Calculated properties

When Pb substituting for In in InGa3As4 (space group P3m1) (1 in 4) is calculated with PBEsol+D3, the theoretical energy gap between occupied and unoccupied states is 0.000 eV.
When a neutral Ni-on-B antisite defect in BNi2 (space group Fm-3m, cubic) (24 atoms/cell) is calculated with MS-PBEl, the electronic density of states near the Fermi level (within about 0.4 eV) is 0.555 states/eV per atom.
When the (11-20) facet of ordered Ga0.25Al0.75As0.75Sb0.25 (space group P3m1, trigonal) (6.1 Å thick film) is calculated with MS-PBEl, the E_vac − E_VBM is 5.27 eV.
When the (110) surface of MgZrPd2 (space group Fm-3m) (9.2 Å film) is calculated with hybrid DFT (HSE06), the theoretical VBM–CBM gap is 0.00 eV.
We ran DFT (r2SCAN) on a neutral O vacancy defect in MnO6SrTe (space group P312, trigonal) (27 atoms/cell) and found that its total spin moment per cell is 9 μ_B and its maximum local spin moment is 2.715 μ_B.
We ran hybrid DFT (HSE06) on Ga2Al3P5 (space group Cm) and found that its median optical transition energy E_med is 5.533 eV.
When Se substituting for P (next to 6 Ti) in HfTi3As2P2 (space group P3m1) (1 in 8) is calculated with DFT (LDA), the electronic density of states near the Fermi level (within about 0.4 eV) is 0.397 states/eV per atom.
We ran PBEsol+DMFT on Co4Ni3 (space group Immm, orthorhombic) and found that its largest local d moment surviving at long times in the paramagnet is 1.017 μ_B, its maximum short-time (τ = 0) d-shell moment is 1.666 μ_B and its quasiparticle mass renormalization is 2.393.
Experimentally, MnSn2 (I4/mcm) has an ordered moment of 2.33 μB (for Mn). When MnSn2 (space group I4/mcm, tetragonal) is calculated with DFT (r2SCAN), the maximum local spin moment is 3.771 μ_B.
We ran DFT (LDA) on the (110) facet of MgNNi (space group P4/mmm, tetragonal) (6.6 Å thick film) (remark: doubtful: it includes the strain energy of another functional's geometry) and found that its surface energy γ is 1.03 J/m2.
We ran HSEsol on a sheet of HfSe2TaTe2 (space group P2/m, monoclinic) (1 monolayer) and found that its electronic density of states near the Fermi level (within about 0.2 eV) is 0.375 states/eV per atom.
When ordered Sr3Al0.5In0.5O (space group Fm-3m, cubic) is calculated with DFT-PBEsol, the formation energy per atom is -1.27 eV atom⁻¹.
When a Pt atom occupying a Mn lattice site in Ca2MnO6Sb (space group P2_1/m, monoclinic) (substituted fraction x = 1/4) is calculated with r2SCAN+rVV10 (remark: not the ground state), the total spin moment per cell is 13 μ_B and the maximum local spin moment is 3.776 μ_B.
We ran DFT-PBEsol on Sr2Ag3In6 (space group P-62m) and found that its formation energy per atom is -0.29 eV atom⁻¹.
We ran PET-OMAD-S (machine-learned potential) on a neutral Al-on-Mg antisite in MgLaGa2Al (space group I-4m2) (25-atom cell, from the pure elements) and found that its energy of formation is 0.09 eV.
When a (001) film of Mo4Ta3 (approx. thickness: 11 Å, orientation: {100} (parent cubic basis), substitution: W for outermost Mo) is calculated with DFT (LDA), the electronic density of states near the Fermi level (within about 0.2 eV) is 1.544 states/eV per atom.